Relaxed structures from a DFT study of an O vacancy near the interface of HfO2 on GaN(0001)

They can include metastable forms and reference structures, such as a clean host or a free molecule. Learned potentials proposed many of the starting structures, and made any amorphous part.

A periodic cell (Ga75H4Hf36N75O72, charge +2), relaxed in HSE06:
262
Lattice="11.4785 0 0 -0.4415 11.47 0 0.3635 -0.1144 23.3649" pbc="T T T"
N 6.698 0.459 0.09
N 0.587 1.728 0.123
N 8.895 2.675 0.103
N 5.693 3.463 0.134
N 4.844 6.455 0.133
N 10.248 7.902 0.066
N 7.012 8.661 0.132
N 4.151 9.385 0.129
N 0.974 10.327 0.11
N 2.538 4.063 0.212
N 10.989 4.79 0.202
N 3.629 1.051 0.301
N 7.988 5.663 0.293
N 1.847 7.105 0.27
N 9.323 11.003 0.299
Ga 0.522 8.501 0.724
Ga 8.836 9.126 0.698
Ga 2.794 10.653 0.732
Ga 8.465 0.906 0.799
Ga 10.686 3.006 0.826
Ga 7.485 3.841 0.826
Ga 4.332 4.66 0.811
Ga 9.818 6.154 0.837
Ga 5.829 10.093 0.801
Ga 5.359 1.685 0.864
Ga 1.23 5.337 0.913
Ga 6.623 6.906 0.946
Ga 3.579 7.705 0.949
Ga 0.097 0.03 0.951
Ga 2.244 2.266 0.959
N 8.459 0.816 2.749
N 0.499 8.456 2.716
N 8.878 9.191 2.696
N 2.735 10.723 2.727
N 0.064 0.019 2.846
N 5.366 1.589 2.79
N 10.663 3.055 2.797
N 7.554 3.864 2.777
N 4.432 4.639 2.775
N 1.347 5.376 2.84
N 9.763 6.154 2.791
N 6.656 6.911 2.843
N 5.822 10.018 2.758
N 2.267 2.306 2.866
N 3.583 7.687 2.855
Ga 6.703 0.315 3.413
Ga 3.612 1.022 3.423
Ga 8.889 2.586 3.422
Ga 5.784 3.378 3.418
Ga 11.06 4.854 3.44
Ga 8.009 5.641 3.439
Ga 1.792 7.175 3.419
Ga 10.212 7.947 3.384
Ga 7.13 8.72 3.402
Ga 4.062 9.484 3.413
Ga 0.977 10.207 3.405
Ga 9.309 10.967 3.393
Ga 0.488 1.806 3.477
Ga 2.689 4.113 3.451
Ga 4.891 6.397 3.464
N 9.329 10.974 5.349
N 6.706 0.282 5.359
N 3.615 1.031 5.368
N 0.497 1.806 5.409
N 8.898 2.574 5.378
N 5.811 3.347 5.364
N 2.713 4.103 5.399
N 11.084 4.859 5.397
N 8.011 5.635 5.385
N 4.921 6.396 5.399
N 1.82 7.159 5.374
N 10.213 7.929 5.35
N 7.135 8.694 5.357
N 4.059 9.454 5.362
N 0.959 10.21 5.362
Ga 11.537 0.008 5.988
Ga 8.467 0.786 6.007
Ga 5.387 1.555 5.986
Ga 2.278 2.301 5.987
Ga 10.655 3.081 6.042
Ga 7.578 3.849 6.011
Ga 4.492 4.609 6.008
Ga 1.375 5.376 6.008
Ga 9.773 6.151 6.017
Ga 6.692 6.917 6.016
Ga 3.59 7.675 5.996
Ga 0.494 8.427 5.996
Ga 8.894 9.198 6.008
Ga 5.821 9.968 6
Ga 2.73 10.714 5.988
N 11.545 0.012 7.944
N 5.411 1.541 7.933
N 2.287 2.286 7.934
N 2.739 10.701 7.932
N 8.481 0.777 7.962
N 10.674 3.073 8.013
N 7.601 3.84 7.965
N 4.521 4.596 7.952
N 1.388 5.358 7.975
N 9.774 6.14 7.983
N 6.698 6.908 7.977
N 3.596 7.658 7.955
N 0.495 8.406 7.951
N 8.899 9.197 7.964
N 5.825 9.953 7.951
Ga 3.644 1.023 8.514
Ga 2.749 4.073 8.506
Ga 0.957 10.2 8.516
Ga 6.722 0.256 8.591
Ga 0.53 1.779 8.585
Ga 8.897 2.552 8.612
Ga 5.848 3.314 8.583
Ga 11.089 4.874 8.616
Ga 8.009 5.622 8.617
Ga 4.927 6.391 8.578
Ga 1.833 7.15 8.575
Ga 10.203 7.925 8.619
Ga 7.143 8.693 8.626
Ga 4.07 9.435 8.577
Ga 9.35 10.968 8.617
N 3.678 1.014 10.442
N 2.796 4.042 10.442
N 0.969 10.184 10.444
N 6.753 0.244 10.542
N 5.879 3.303 10.545
N 4.909 6.381 10.541
N 4.071 9.426 10.541
N 0.566 1.773 10.589
N 8.909 2.544 10.589
N 11.094 4.878 10.623
N 7.993 5.612 10.585
N 1.824 7.119 10.562
N 10.199 7.931 10.58
N 7.136 8.697 10.582
N 9.373 10.973 10.578
Ga 2.388 2.271 11.035
Ga 1.458 5.272 11.025
Ga 2.728 10.716 11.015
Ga 5.429 1.513 11.145
Ga 10.682 3.062 11.111
Ga 4.543 4.573 11.075
Ga 0.493 8.445 11.082
Ga 11.152 11.408 11.149
Ga 8.489 0.747 11.213
Ga 7.613 3.827 11.225
Ga 6.68 6.925 11.16
Ga 3.593 7.661 11.155
Ga 5.815 9.975 11.228
Ga 9.728 6.178 11.257
Ga 8.888 9.204 11.32
O 1.923 5.109 12.846
O 2.536 10.918 12.814
O 5.401 1.317 12.949
O 2.519 2.328 12.947
H 8.816 9.354 12.88
O 10.647 2.837 12.977
O 4.717 4.38 12.968
O 6.359 6.918 13.001
O 0.672 8.51 12.957
O -0.075 11.318 13.022
O 8.456 0.789 13.137
O 9.335 6.388 13.051
O 3.429 7.735 13.057
O 5.744 10.018 13.106
O 7.741 3.831 13.181
Hf 0.649 1.646 13.82
Hf 1.597 6.911 13.781
Hf 4.024 0.605 14.1
Hf 3.138 3.967 14.117
Hf 6.283 5.163 14.144
Hf 8.992 2.535 14.213
Hf 5.151 8.148 14.204
Hf 1.286 10.046 14.308
Hf 6.998 11.073 14.52
O 11.46 5.934 14.672
Hf 9.48 6.215 14.928
O 4.919 6.327 14.974
O 6.888 8.962 15
O 1.979 0.659 15.059
O 1.409 3.134 15.104
O 3.201 10.244 15.064
O 10.594 1.451 15.152
O 2.478 5.606 15.238
O 4.021 2.326 15.359
O 1.552 8.154 15.381
O 5.641 0.182 15.502
O 7.653 1.656 15.451
O 7.597 5.92 15.603
O 9.739 4.148 15.69
O 5.839 4.009 15.769
O -0.06 10.125 15.822
O 8.563 10.697 15.865
Hf 0.59 4.645 16.111
O 4.317 8.345 16.2
O 9.751 7.801 16.271
Hf 5.973 2.066 16.569
Hf 10.646 0.133 16.701
Hf 7.856 8.813 16.747
Hf 2.529 1.958 16.829
Hf 3.049 6.921 16.76
Hf 4.235 10.276 16.86
O 0.907 6.428 17.129
Hf 0.126 8.497 17.138
O 6.208 9.919 17.244
O 2.289 4.043 17.255
Hf 6.507 5.321 17.391
O 4.488 5.732 17.488
O 3.425 0.267 17.622
O 0.815 1.401 17.633
O 7.202 3.276 17.619
Hf 9.135 3.573 17.811
O 2.152 8.688 17.834
O 9.839 1.592 17.941
O 11.172 4.22 17.924
O 7.097 7.308 17.961
O 10.797 10.116 18.206
O 6.001 0.75 18.257
O 4.07 2.532 18.258
O 8.396 5.335 18.501
O 8.311 9.836 18.477
Hf 3.657 4.446 18.873
O 4.392 9.889 18.933
Hf 0.705 5.652 19.063
O 2.612 6.336 19.07
O 11.229 7.419 19.113
Hf 6.452 10.39 19.213
Hf 11.439 2.3 19.301
O 5.687 4.649 19.311
Hf 4.336 0.808 19.556
O 1.648 3.685 19.63
O 9.703 3.295 19.741
Hf 2.835 8.883 19.703
Hf 8.032 6.943 19.829
Hf 9.69 10.373 19.892
O 11.389 0.562 20.318
O 6.652 8.668 20.35
O 2.419 10.723 20.364
O 8.398 0.048 20.467
O 9.232 8.429 20.518
O 5.39 2.273 20.792
O 5.349 11.336 20.76
O 4.092 7.754 20.913
O 2.618 1.605 21.033
O 3.644 4.648 21.043
O 9.627 5.911 21.02
O 0.895 5.72 21.143
O 1.564 8.114 21.087
O 6.782 6.215 21.233
O 11.131 9.776 21.247
O 11.45 2.984 21.34
O 7.727 3.296 21.314
Hf 5.922 4.184 21.255
Hf 10.975 7.656 21.252
Hf 7.092 1.199 21.487
Hf 0.975 11.334 21.578
Hf 1.907 3.333 21.687
Hf 9.72 3.94 21.657
Hf 2.683 6.506 21.659
Hf 5.814 7.977 22.001
H 3.982 1.068 22.656
H 8.232 5.778 22.669
H 9.758 10.923 22.653

A periodic cell (Ga75H4Hf36N75O72, charge +1, net moment 1 μB), relaxed in HSE06:
262
Lattice="11.4785 0 0 -0.4415 11.47 0 0.3635 -0.1144 23.3649" pbc="T T T"
N 10.236 7.882 0.046
N 6.701 0.427 0.066
N 0.601 1.685 0.113
N 8.909 2.65 0.059
N 5.728 3.41 0.101
N 10.975 4.779 0.124
N 1.797 7.03 0.111
N 0.976 10.281 0.088
N 2.554 3.967 0.217
N 4.866 6.382 0.178
N 6.973 8.62 0.181
N 4.123 9.332 0.179
N 3.648 0.99 0.342
N 8.006 5.639 0.25
N 9.322 10.966 0.284
Ga 0.525 8.447 0.683
Ga 8.802 9.096 0.668
Ga 8.468 0.874 0.769
Ga 10.703 2.97 0.782
Ga 7.506 3.812 0.8
Ga 4.337 4.59 0.789
Ga 1.257 5.288 0.838
Ga 9.825 6.144 0.827
Ga 5.821 10.06 0.81
Ga 2.781 10.605 0.756
Ga 5.375 1.64 0.864
Ga 3.499 7.598 0.899
Ga -0.343 11.453 0.927
Ga 2.256 2.207 0.975
Ga 6.624 6.871 0.96
N 8.466 0.789 2.729
N 0.506 8.418 2.689
N 8.88 9.161 2.686
N 2.73 10.686 2.743
N 0.067 -0.014 2.829
N 5.376 1.558 2.793
N 10.675 3.031 2.761
N 7.567 3.836 2.757
N 4.44 4.59 2.763
N 1.352 5.342 2.787
N 9.771 6.125 2.773
N 3.565 7.636 2.819
N 5.819 9.99 2.768
N 2.269 2.264 2.879
N 6.665 6.873 2.857
Ga 6.713 0.285 3.412
Ga 3.62 0.986 3.427
Ga 8.903 2.558 3.402
Ga 5.796 3.347 3.413
Ga 2.692 4.08 3.433
Ga 11.076 4.825 3.419
Ga 8.019 5.609 3.437
Ga 4.887 6.358 3.441
Ga 1.786 7.134 3.412
Ga 10.216 7.923 3.372
Ga 7.135 8.689 3.398
Ga 4.056 9.433 3.396
Ga 0.972 10.171 3.4
Ga 9.314 10.936 3.38
Ga 0.489 1.773 3.469
N 10.223 7.908 5.343
N 9.341 10.951 5.341
N 6.72 0.258 5.357
N 3.624 1.007 5.37
N 0.504 1.784 5.404
N 8.915 2.551 5.364
N 5.823 3.326 5.361
N 2.718 4.084 5.384
N 11.098 4.839 5.381
N 8.026 5.612 5.383
N 4.924 6.373 5.383
N 1.822 7.135 5.367
N 7.145 8.669 5.358
N 4.062 9.422 5.352
N 0.961 10.186 5.359
Ga 11.545 -0.011 5.997
Ga 8.482 0.762 6.003
Ga 5.399 1.529 5.981
Ga 2.288 2.284 5.987
Ga 10.669 3.064 6.043
Ga 7.594 3.825 6.005
Ga 4.496 4.589 6.003
Ga 1.386 5.353 6.014
Ga 9.789 6.131 6.019
Ga 6.696 6.891 6.009
Ga 3.595 7.647 5.997
Ga 0.501 8.407 6.005
Ga 8.905 9.179 6.011
Ga 5.825 9.942 5.994
Ga 2.736 10.689 5.985
N 5.426 1.517 7.923
N 2.305 2.283 7.933
N 4.526 4.584 7.946
N 5.834 9.934 7.947
N 2.746 10.69 7.928
N 11.559 0.007 7.956
N 8.501 0.759 7.957
N 10.696 3.069 8.017
N 7.622 3.822 7.955
N 1.405 5.351 7.979
N 9.794 6.131 7.988
N 6.704 6.887 7.972
N 3.604 7.641 7.957
N 0.507 8.402 7.961
N 8.915 9.19 7.972
Ga 3.655 1.012 8.518
Ga 2.761 4.066 8.537
Ga 0.97 10.197 8.541
Ga 6.742 0.236 8.588
Ga 0.557 1.776 8.606
Ga 8.919 2.532 8.609
Ga 5.856 3.297 8.557
Ga 11.116 4.872 8.64
Ga 8.025 5.608 8.612
Ga 4.933 6.374 8.597
Ga 1.842 7.142 8.596
Ga 10.217 7.919 8.638
Ga 7.154 8.673 8.622
Ga 4.073 9.423 8.579
Ga 9.368 10.962 8.643
N 3.698 1.012 10.441
N 6.782 0.218 10.539
N 5.891 3.279 10.493
N 2.812 4.053 10.475
N 4.069 9.423 10.535
N 0.985 10.202 10.47
N 0.606 1.789 10.603
N 8.941 2.523 10.579
N 8.009 5.598 10.575
N 4.91 6.373 10.565
N 1.826 7.134 10.579
N 10.214 7.94 10.602
N 7.152 8.675 10.574
N 9.398 10.98 10.616
N 11.134 4.893 10.652
Ga 5.456 1.5 11.122
Ga 2.439 2.28 11.101
Ga 10.709 3.07 11.109
Ga 4.577 4.544 11.116
Ga 1.505 5.294 11.106
Ga 0.507 8.468 11.119
Ga 2.749 10.725 11.056
Ga 11.624 -0.032 11.2
Ga 7.615 3.797 11.172
Ga 6.692 6.907 11.168
Ga 3.59 7.669 11.189
Ga 5.816 9.944 11.216
Ga 8.497 0.744 11.253
Ga 9.739 6.176 11.278
Ga 8.89 9.203 11.331
O 5.483 1.247 12.917
O 4.87 4.238 12.944
O 2.082 5.254 12.927
H 8.745 9.4 12.894
O 2.582 10.984 12.851
O 2.642 2.346 12.988
O 10.687 2.894 12.971
O 9.311 6.434 13.043
O 6.381 6.897 13.013
O 0.672 8.621 12.997
O 0.432 -0.035 13.063
O 7.705 3.714 13.075
O 3.382 7.851 13.076
O 5.735 9.893 13.077
O 8.414 0.793 13.214
Hf 0.752 1.799 13.84
Hf 1.476 6.996 13.892
Hf 4.052 0.766 14.094
Hf 6.473 5.137 14.136
Hf 9.018 2.58 14.187
Hf 5.074 7.97 14.219
Hf 3.361 4.307 14.279
Hf 1.318 10.155 14.354
Hf 6.964 10.904 14.459
O 4.648 6.018 14.665
O 11.371 6.009 14.667
Hf 9.304 6.175 14.937
O 6.747 8.944 15.01
O 2.018 0.757 15.102
O 1.516 3.293 15.068
O 3.266 10.384 15.104
O 10.642 1.553 15.156
O 4.126 2.463 15.41
O 2.323 5.805 15.422
O 5.824 0.33 15.502
O 9.735 4.171 15.539
O 1.475 8.247 15.482
O 7.302 6.482 15.74
O 6.105 4.098 15.833
O -0.115 10.201 15.798
O 7.965 2.116 15.885
O 8.479 10.681 15.87
Hf 0.586 4.735 16.131
O 9.645 7.892 16.209
O 4.249 8.293 16.221
Hf 10.58 0.162 16.627
Hf 5.988 2.182 16.725
Hf 7.727 8.548 16.719
Hf 2.538 2.037 16.825
Hf 4.329 10.349 16.827
Hf 2.876 7.036 16.981
Hf 11.393 8.571 17.148
O 2.289 4.081 17.25
O 4.436 5.711 17.346
O 6.267 9.904 17.257
Hf 9.044 3.312 17.416
O 0.471 6.422 17.378
Hf 6.438 5.368 17.509
O 3.522 0.348 17.611
O 0.816 1.392 17.567
O 11.132 3.923 17.725
O 8.873 5.37 17.922
O 1.91 8.737 17.92
O 7.12 3.392 17.968
O 9.788 1.506 18.052
O 4.22 2.637 18.186
O 7.003 7.234 18.192
O 10.618 10.235 18.154
O 6.048 0.733 18.274
O 8.226 9.425 18.71
Hf 3.512 4.529 18.863
Hf 10.636 5.642 18.927
O 4.402 9.834 18.864
O 2.792 6.557 19.075
O 10.446 7.688 19.061
Hf 11.464 2.349 19.228
Hf 6.429 10.411 19.214
O 5.543 4.836 19.394
Hf 4.342 0.899 19.559
O 1.806 3.29 19.587
O 9.878 3.682 19.669
Hf 2.84 8.878 19.675
Hf 9.655 10.456 19.91
Hf 7.974 7.481 19.965
O 11.43 0.612 20.31
O 2.425 10.742 20.28
O 8.354 0.128 20.378
O 6.466 8.81 20.517
O 5.749 -0.057 20.745
O 5.452 2.382 20.745
O 0.489 5.843 20.718
O 9.461 6.055 20.817
O 1.397 8.188 20.936
O 3.396 4.675 21.027
O 9.067 8.771 21.049
O 3.93 7.747 21.067
O 2.825 1.488 21.187
Hf 6.032 4.287 21.238
O 6.785 6.334 21.234
Hf 10.878 7.769 21.231
O 11.153 9.846 21.162
O 11.474 2.97 21.344
O 7.807 3.382 21.264
Hf 2.361 6.455 21.343
Hf 7.071 1.263 21.474
Hf 1.012 11.31 21.54
Hf 1.969 3.177 21.652
Hf 9.813 4.017 21.675
Hf 5.651 7.928 22.096
H 8.193 5.794 22.641
H 9.767 10.861 22.638
H 3.966 0.997 22.696

A periodic cell (Ga75H4Hf36N75O72, charge +1, net moment 1 μB), relaxed in HSE06:
262
Lattice="11.4785 0 0 -0.4415 11.47 0 0.3635 -0.1144 23.3649" pbc="T T T"
N 8.91 2.645 0.044
N 10.237 7.882 0.023
N 6.706 0.428 0.082
N 0.599 1.671 0.105
N 5.744 3.397 0.092
N 10.976 4.781 0.114
N 1.801 7.033 0.092
N 0.981 10.281 0.092
N 2.561 3.969 0.204
N 8.011 5.642 0.239
N 4.879 6.383 0.159
N 6.982 8.627 0.175
N 4.135 9.336 0.187
N 3.651 0.989 0.342
N 9.326 10.963 0.294
Ga 0.527 8.445 0.67
Ga 8.81 9.094 0.671
Ga 8.474 0.872 0.775
Ga 10.702 2.965 0.766
Ga 7.518 3.809 0.792
Ga 4.349 4.585 0.773
Ga 1.262 5.292 0.824
Ga 9.83 6.148 0.82
Ga 5.829 10.064 0.819
Ga 2.785 10.602 0.758
Ga 5.378 1.635 0.874
Ga 3.505 7.595 0.884
Ga -0.341 11.445 0.938
Ga 2.255 2.206 0.961
Ga 6.629 6.873 0.954
N 8.469 0.783 2.736
N 0.506 8.41 2.682
N 8.883 9.152 2.688
N 2.73 10.679 2.745
N 5.376 1.551 2.8
N 10.676 3.025 2.751
N 7.571 3.831 2.753
N 4.444 4.584 2.752
N 1.353 5.338 2.776
N 9.773 6.12 2.767
N 3.567 7.628 2.81
N 5.824 9.983 2.775
N -0.373 11.448 2.837
N 2.268 2.26 2.869
N 6.667 6.868 2.851
Ga 6.714 0.28 3.416
Ga 3.616 0.981 3.426
Ga 8.906 2.553 3.403
Ga 5.799 3.342 3.41
Ga 2.693 4.075 3.423
Ga 11.077 4.818 3.412
Ga 8.021 5.603 3.434
Ga 4.888 6.351 3.436
Ga 1.787 7.128 3.407
Ga 10.22 7.915 3.374
Ga 7.138 8.681 3.402
Ga 4.057 9.425 3.394
Ga 0.973 10.16 3.402
Ga 9.314 10.927 3.386
Ga 0.489 1.769 3.466
N 10.222 7.895 5.346
N 9.338 10.936 5.348
N 6.718 0.247 5.361
N 3.619 0.997 5.37
N 0.5 1.774 5.402
N 8.914 2.54 5.367
N 5.822 3.316 5.359
N 2.715 4.075 5.378
N 11.095 4.828 5.377
N 8.026 5.601 5.382
N 4.923 6.363 5.381
N 1.818 7.124 5.366
N 7.146 8.657 5.362
N 4.059 9.411 5.351
N 0.957 10.171 5.363
Ga 11.543 -0.022 5.997
Ga 8.48 0.75 6.007
Ga 5.394 1.519 5.98
Ga 2.284 2.275 5.984
Ga 10.667 3.055 6.046
Ga 7.592 3.815 6.007
Ga 4.492 4.578 5.999
Ga 1.381 5.342 6.014
Ga 9.788 6.118 6.023
Ga 6.696 6.878 6.012
Ga 3.592 7.636 5.996
Ga 0.496 8.392 6.014
Ga 8.906 9.162 6.021
Ga 5.823 9.93 5.993
Ga 2.732 10.677 5.985
N 5.418 1.502 7.922
N 2.297 2.27 7.93
N 4.518 4.569 7.943
N 5.829 9.918 7.945
N 2.738 10.675 7.931
N 11.553 -0.008 7.955
N 8.495 0.739 7.963
N 10.689 3.057 8.022
N 7.615 3.807 7.959
N 1.394 5.336 7.983
N 9.79 6.111 7.993
N 6.704 6.871 7.977
N 3.598 7.629 7.958
N 0.494 8.383 7.976
N 8.916 9.165 7.986
Ga 3.646 0.999 8.519
Ga 2.751 4.052 8.537
Ga 0.96 10.182 8.545
Ga 6.731 0.22 8.588
Ga 0.55 1.761 8.605
Ga 8.912 2.514 8.611
Ga 5.848 3.282 8.556
Ga 8.026 5.591 8.625
Ga 4.928 6.358 8.588
Ga 1.836 7.126 8.602
Ga 7.149 8.662 8.624
Ga 4.068 9.412 8.58
Ga 9.366 10.941 8.646
Ga 11.108 4.857 8.661
Ga 10.207 7.884 8.671
N 3.685 0.998 10.441
N 6.762 0.199 10.54
N 5.878 3.259 10.493
N 2.8 4.037 10.473
N 4.066 9.415 10.538
N 0.969 10.185 10.474
N 0.595 1.771 10.597
N 8.925 2.495 10.585
N 8.007 5.578 10.591
N 4.904 6.354 10.553
N 1.823 7.119 10.588
N 7.143 8.668 10.577
N 9.394 10.95 10.62
N 11.124 4.87 10.678
N 10.199 7.881 10.652
Ga 5.44 1.483 11.13
Ga 2.423 2.264 11.102
Ga 10.697 3.044 11.11
Ga 4.563 4.528 11.107
Ga 1.497 5.277 11.12
Ga 6.685 6.893 11.144
Ga 0.495 8.448 11.123
Ga 2.735 10.71 11.055
Ga 11.615 -0.041 11.214
Ga 8.483 0.706 11.237
Ga 7.602 3.776 11.169
Ga 3.595 7.655 11.172
Ga 5.809 9.932 11.234
Ga 8.887 9.175 11.343
Ga 9.716 6.124 11.401
O 2.561 10.985 12.847
O 5.459 1.233 12.927
O 4.872 4.226 12.936
O 2.142 5.259 12.919
H 8.777 9.321 12.907
O 2.62 2.348 12.99
O 10.643 2.844 12.968
O 6.382 6.901 12.985
O 0.686 8.635 12.991
O 0.412 -0.008 13.077
O 7.668 3.689 13.084
O 3.425 7.862 13.06
O 5.742 9.883 13.111
O 8.375 0.702 13.196
O 9.189 6.188 13.182
Hf 0.743 1.835 13.868
Hf 1.563 7.03 13.866
Hf 4.016 0.759 14.101
Hf 6.474 5.133 14.076
Hf 8.969 2.493 14.157
Hf 5.114 7.988 14.209
Hf 3.375 4.308 14.285
Hf 1.283 10.169 14.344
O 11.442 6 14.532
Hf 6.94 10.919 14.517
O 4.705 6.008 14.637
O 6.802 8.921 15.036
O 1.99 0.783 15.116
O 1.506 3.336 15.082
Hf 9.469 6.159 15.128
O 3.2 10.39 15.115
O 10.615 1.585 15.192
O 4.099 2.457 15.406
O 9.363 4.092 15.443
O 2.401 5.859 15.402
O 5.743 0.293 15.508
O 1.453 8.265 15.475
O 7.401 6.26 15.606
O 7.892 1.924 15.832
O 6.078 4.059 15.773
O -0.109 10.22 15.819
O 8.51 10.666 15.916
Hf 0.654 4.873 16.131
O 9.706 7.927 16.242
O 4.271 8.301 16.175
Hf 10.641 0.196 16.663
Hf 5.972 2.16 16.689
Hf 7.825 8.739 16.746
Hf 2.54 2.088 16.835
Hf 4.264 10.329 16.836
Hf 2.913 7.047 17.01
Hf -0.002 8.605 17.168
O 2.349 4.138 17.252
O 4.497 5.749 17.344
O 6.237 9.957 17.251
Hf 9.046 3.273 17.355
Hf 6.512 5.36 17.428
O 0.691 6.505 17.43
O 3.527 0.389 17.615
O 0.817 1.401 17.566
O 11.122 3.921 17.632
O 7.135 3.379 17.891
O 8.841 5.339 17.873
O 2.033 8.832 17.889
O 9.788 1.497 18.074
O 7.099 7.271 18.079
O 4.229 2.661 18.192
O 10.665 10.253 18.185
O 6.071 0.791 18.306
O 8.232 9.534 18.697
Hf 10.624 5.652 18.838
Hf 3.579 4.558 18.853
O 4.415 9.909 18.894
O 10.471 7.69 19.002
O 2.865 6.6 19.1
Hf 11.48 2.387 19.22
Hf 6.429 10.487 19.218
O 5.617 4.849 19.365
Hf 4.357 0.932 19.565
O 1.82 3.316 19.562
O 9.921 3.729 19.641
Hf 2.873 8.926 19.702
Hf 7.956 7.504 19.924
Hf 9.67 10.517 19.923
O 11.451 0.648 20.307
O 2.431 10.773 20.311
O 8.365 0.174 20.414
O 6.462 8.83 20.48
O 5.466 2.421 20.745
O 0.491 5.851 20.7
O 5.763 -0.014 20.771
O 9.458 6.083 20.757
O 1.386 8.205 20.891
O 3.427 4.701 21.011
O 9.074 8.783 20.99
O 3.93 7.795 21.098
O 2.837 1.523 21.189
Hf 6.052 4.322 21.22
O 6.796 6.372 21.214
Hf 10.873 7.779 21.195
O 11.145 9.877 21.186
O 11.49 2.991 21.333
O 7.834 3.429 21.252
Hf 2.36 6.474 21.309
Hf 7.081 1.309 21.506
Hf 1.988 3.211 21.63
Hf 9.84 4.06 21.649
Hf 1.012 11.345 21.563
Hf 5.672 7.955 22.09
H 8.195 5.799 22.632
H 9.777 10.855 22.648
H 3.982 0.993 22.696
